First-principles data

According to r2SCAN+rVV10 with HSE06 band edges, tetragonal Ta3B2 (100) deposited on tetragonal InGaAs2 (100) [zincblende (110)] (remark: this method failed a lab check: a barrier's change between two metals on one substrate) has a Schottky barrier height for electrons of -0.20 eV and a Schottky barrier height for holes of 0.76 eV.

At the r2SCAN with HSE06 band edges level, a NiAl contact on InAlAs2 (001) (remark: this method failed a lab check: a barrier's change between two contacts on one III–V crystal; this method failed a lab check: a barrier's change between two nitrides or other such compounds on Si or Ge) shows a Schottky barrier height for electrons of 0.52 eV and a Schottky barrier height for holes of 0.84 eV.

At the r2SCAN+rVV10 with HSE06 band edges level, cubic Co (111) deposited on rhombohedral Ga2O3 (0001) (remark: this method failed a lab check: a barrier's change between two metals on one substrate) shows a Schottky barrier height for electrons of 1.74 eV and a Schottky barrier height for holes of 2.90 eV.

Measurements on Zn on Si find a Schottky barrier for electrons of 0.75 eV ((111) face, n-type, polycrystalline contact, C-V) and a Schottky barrier for holes of 0.5 eV (p-type). According to r2SCAN with HSE06 band edges, a Zn contact on Si (110) has a Schottky barrier height for electrons of 0.61 eV and a Schottky barrier height for holes of 0.51 eV.